DFT results

Crystal; Space group; Case; Method; Result
Hf2ZrN2; R3m; -; vdW-DF2; density of states within about 0.4 eV of the Fermi energy 0.624 states/eV per atom
HfNi2As2; P-3m1, #164; neutral Hf-on-Ni antisite, calculated in a cell of 30 atoms; r²SCAN; density of states within about 0.4 eV of the Fermi energy 0.466 states/eV per atom
D022 TaPd3; -; Cd-for-Ta substitution, 1 in every 9 substituted; r2SCAN+rVV10; density of states within about 0.4 eV of the Fermi energy 0.397 states/eV per atom
Sr3Ag3Zn8; C2/m; Ga substituting for Zn (5-fold site), 1 in 16; r2SCAN+D4; density of states within about 0.4 eV of the Fermi energy 0.429 states/eV per atom
Hf4NiAl; I422, #97; -; LAK; density of states within about 0.4 eV of the Fermi energy 1.006 states/eV per atom
Zr3Pt4Si4; C2/m, #12; -; r²SCAN; density of states within about 0.4 eV of the Fermi energy 0.302 states/eV per atom
SrCa2ZnN; Pmmm; -; r²SCAN; density of states within about 0.4 eV of the Fermi energy 0.651 states/eV per atom
Zr3CrO; Cmcm, #63; -; r²SCAN; "density of states within about 0.4 eV of the Fermi energy 0.845 states/eV per atom; GH 76.26 GPa; E_VRH 196.5 GPa; Poisson's ratio (Voigt–Reuss–Hill average) 0.288; speed of sound (longitudinal, polycrystalline) 6.088 km/s; transverse sound velocity vt of the polycrystalline aggregate 3.321 km/s"
NiPt7Al4; Pm, #6; -; r²SCAN; "density of states within about 0.4 eV of the Fermi energy 0.407 states/eV per atom; energy of mixing ΔE_mix (reference states: Ni2Al and Pt2Al, both in space group Pnma) -12.86 meV atom⁻¹"
Ti9Fe2Au16; C2/m, #12; far configuration; optB88-vdW; density of states within about 0.4 eV of the Fermi energy 0.512 states/eV per atom
Pd2Si; P-62m; -; PBEsol; density of states within about 0.4 eV of the Fermi energy 0.227 states/eV per atom
La6BiO12; R-3, #148; -; PBEsol; density of states within about 0.4 eV of the Fermi energy 0.849 states/eV per atom